Simulation summary

formula  space group  case  functional  remark  result  experiment
Ga3InTeSe3  Cm, monoclinic  -  PET-OMat-S+D3(BJ) (machine-learned potential)  -  volume per atom 27.2 A^3/atom  -
CuCNS  P63mc  +1.8% shear strain between [0001] and [1-100]  r2SCAN meta-GGA  -  minimum optical phonon frequency ω_min at the Γ point (imaginary modes negative) 26.64 cm⁻¹; mean clamped-ion dielectric constant 4.588; long-wavelength index of refraction (isotropic average) 2.142  -
Sr3InO  Pm-3m  -  DFT-LDA  -  volume per atom 26.1 A^3/atom  -
CsRbAu2O4  Amm2  -  MACE-MPA-0 (machine-learned potential)  -  E_f -0.93 eV atom⁻¹  -
ZnCdMg2S4  R3m, rhombohedral  -  DFT (PBEsol)  -  volume per atom 17.6 A^3/atom  -
Rh2Ru4MoW  Amm2, orthorhombic  -  DFT-LDA  -  density of states within about 0.2 eV of the Fermi energy 0.641 states/eV per atom  -
Sn2ZrHfO8  Immm, orthorhombic  -  GW (G0W0 from HSE06)  -  computed energy band gap 4.58 eV  -
FeAg2SiS4  Fmm2, orthorhombic  -  DFT (PBEsol)  -  theoretical density 4.497 g/cm3; average nearest-neighbor distance 2.257 Å; unit-cell edge length a 7.384 Å; unit-cell edge length b 7.387 Å; unit-cell edge length c 11.59 Å; avg. NN distance at the Si site (4 neighbors) 2.160 Å  FeAg2SiS4 (monoclinic): density 4.242 g/cm³ (single crystal, calculated from X-ray cell)
Sc2FeRuIn2  Amm2  -  optB86b-vdW  -  volume per atom 17.6 A^3/atom  -
K2GaH5  P4/mmm  -  HISS  -  m_e* 0.41 mₑ  -
zinc-blende ZnS  -  -  HSE06 hybrid DFT  -  computed energy band gap 3.39 eV  band gap 3.8 eV (cubic, single crystal)
Sb4AlN5  R3m  -  HSE06 hybrid DFT  -  computed energy band gap 0.43 eV  -
ordered BeTe0.75Se0.25  Amm2, orthorhombic  -  HISS  -  computed energy band gap 2.77 eV  -
VS  P-6m2, hexagonal  -  WC  -  density of states within about 0.2 eV of the Fermi energy 0.763 states/eV per atom; average Fermi velocity 3.444 10⁵ m/s  -
CaGe2Br6  R-3m, rhombohedral  -  PBE0  -  computed energy band gap 3.63 eV  -
YSAt  P21/m, monoclinic  -  PET-MAD-S 1.6 (machine-learned potential)  -  volume per atom 35.7 A^3/atom  -
BiScS3  R3c, rhombohedral  +1.6% uniaxial strain along [1-100]  mTASK  -  computed E_g^dir 2.714 eV  -
Ag2TeCl6  R-3, rhombohedral  -  DFT-LDA  -  E_f -0.66 eV atom⁻¹  -
PdNi4Zn5  P4/mmm  -  LAK  doubtful: it includes the strain energy of another functional's geometry  E_f -0.23 eV atom⁻¹  -
LiRbGeF6  P312, trigonal  -  HSE06 hybrid DFT  -  computed energy band gap 8.66 eV  -
ZrScN2  R-3m, rhombohedral  -  r2SCAN meta-GGA  -  E_f -2.11 eV atom⁻¹  -
Cd3ZnS4  P-4m2  -  r2SCAN meta-GGA  without LO-TO splitting  highest Γ-point phonon frequency 305 cm⁻¹  -
ZnHg3Se2Te2  Cmm2  -  DFT (PBEsol)  -  computed energy band gap 0.00 eV  -
Cu2NiLa  R3m, rhombohedral  -  DFT (PBEsol)  -  c13 55.03 GPa; c33 139.0 GPa; c44 18.75 GPa; intraband plasma frequency ω_p (isotropic average) 3.634 eV; unscreened plasma energy in the basal plane 4.072 eV; intraband plasma frequency ω_p (E ∥ c) 2.540 eV  -
AlScMnS2Se2  P1, triclinic  -  BEEF-vdW  -  maximum local spin moment 4.279 Bohr magnetons  -
LaTlSTe  R3m, rhombohedral  -  DFT (PBEsol)  -  Debye temperature from elastic constants 172.4 K  -
half-Heusler PdTiGe  -  -  AM05  -  B_0 149 GPa  -
WLaO4  Cmmm, orthorhombic  -  HSE06 hybrid DFT  -  density of states within about 0.2 eV of the Fermi energy 0.345 states/eV per atom  -
Ga3Tl3SeS2Te3  P1, triclinic  -  HSE06+D3(BJ)  -  E_f -0.35 eV atom⁻¹  -
Al4PAs2Sb  P-42m, tetragonal  -  DFT-LDA  -  v_t (polycrystal) 3.260 km/s; Debye temperature from elastic constants 379.0 K  -
Cu2GaBTe3Se  P1  -  SCAN  doubtful: it includes the strain energy of another functional's geometry  E_f -0.13 eV atom⁻¹  -
NbIn2  P4/mmm  -  PBEsol+DMFT  -  maximum PM-phase persistent d-shell moment 0.088 Bohr magnetons; instantaneous d-shell moment (maximum over sites) 1.717 Bohr magnetons; mass enhancement m*/m 1.090  -